First-principles data

When ordered Zr0.5Ti0.5TaV2Ge2 (space group Pmm2, no. 25) is calculated with vdW-DF, the electronic density of states near the Fermi level (within about 0.4 eV) is 0.519 states/eV per atom.
We ran DFT (PBEsol) on ordered Ba0.25Sr0.5Ca0.25MgCd2Co (space group I4/mmm, no. 139) and found that its electronic density of states near the Fermi level (within about 0.4 eV) is 0.613 states/eV per atom.
When Pb3GeHg2Te6 (space group Cmmm) is calculated with DFT (r2SCAN), the electronic density of states near the Fermi level (within about 0.4 eV) is 0.317 states/eV per atom.
When the lead manganese bismuth oxide Pb3MnBi2O9 (space group P-3m1, no. 164) is calculated with TM, the electronic density of states near the Fermi level (within about 0.4 eV) is 0.091 states/eV per atom, the spin polarisation near the Fermi level is 6.25 % and the largest local magnetic moment (spin contribution) is 2.851 μ_B.
When the Zr-Cr-Mn-Co compound Zr2CrMnCo2 (space group Cmcm, no. 63) ((100) in-plane biaxial strain of +3%) is calculated with DFT (LDA), the electronic density of states near the Fermi level (within about 0.4 eV) is 1.367 states/eV per atom, the spin polarisation near the Fermi level is -6.72 % and the largest local magnetic moment (spin contribution) is 1.274 μ_B.
When LaYPt4Ni6 (space group Immm) (no spin) is calculated with hybrid DFT (HSE06), the electronic density of states near the Fermi level (within about 0.4 eV) is 0.454 states/eV per atom.
We ran DFT (r2SCAN) on NbRu4Al3 (space group I4/mmm) and found that its electronic density of states near the Fermi level (within about 0.4 eV) is 0.497 states/eV per atom and its energy relative to the P4/mmm ordering is 20.43 meV per atom.
When murchisite (Cr5S6) is calculated with DFT (PBEsol) (remark: not the ground state), the electronic density of states near the Fermi level (within about 0.4 eV) is 0.720 states/eV per atom, the spin polarisation near the Fermi level is 5.22 % and the largest local magnetic moment (spin contribution) is 2.311 μ_B. Experimentally, it has an ordered moment of 2.75 μB (for Cr, 4.2 K, Cr IV site).
When Ga2Sb4N3P3 (space group P3m1) (on the lattice of Ga2Al4N3P3) is calculated with HSEsol, the electronic density of states near the Fermi level (within about 0.4 eV) is 0.232 states/eV per atom.
We ran DFT (PBEsol) on Fe5Co2Ni5 (space group C2/m) (+2.25% shear strain between [010] and [001]) and found that its electronic density of states near the Fermi level (within about 0.4 eV) is 0.981 states/eV per atom, its spin polarisation near the Fermi level is -43.34 %, its largest local magnetic moment (spin contribution) is 2.663 μ_B, its strain energy per atom is 2.299 meV per atom and its tangential stress is 3.039 GPa.
We ran DFT (PBEsol) on ordered Mo0.5W0.5N (space group P-6m2, no. 187) (at a pressure of 20 GPa) and found that its electronic density of states near the Fermi level (within about 0.4 eV) is 0.502 states/eV per atom.
We ran rVV10 on HfTaTeSSe2 (space group Pm) (+2.4% biaxial strain in the (001) plane, other dimensions held) and found that its electronic density of states near the Fermi level (within about 0.4 eV) is 0.520 states/eV per atom, its strain energy per atom is 11.91 meV per atom and its avg. in-plane stress (+ = tension) is 2.996 GPa.
When the hafnium aluminum carbide Hf4AlC3 (space group P63/mmc, no. 194) (with the lattice vectors of Hf4InC3) is calculated with DFT (PBEsol), the electronic density of states near the Fermi level (within about 0.4 eV) is 0.229 states/eV per atom.
When the Ta-Mn-Ni-Rh compound TaMnNiRh (space group I-4m2, no. 119) is calculated with DFT (PBEsol), the electronic density of states near the Fermi level (within about 0.4 eV) is 0.838 states/eV per atom and the largest local magnetic moment (spin contribution) is 2.390 μ_B.
When Co4SiGe (space group Pmn21) is calculated with DFT (LDA), the electronic density of states near the Fermi level (within about 0.4 eV) is 1.146 states/eV per atom, the spin polarisation near the Fermi level is -8.57 % and the largest local magnetic moment (spin contribution) is 0.318 μ_B.
When Cr3Ge5Se2Te6 (space group Cm, no. 8) is calculated with DFT (PBEsol), the electronic density of states near the Fermi level (within about 0.4 eV) is 0.333 states/eV per atom, the spin polarisation near the Fermi level is 82.04 % and the largest local magnetic moment (spin contribution) is 3.620 μ_B.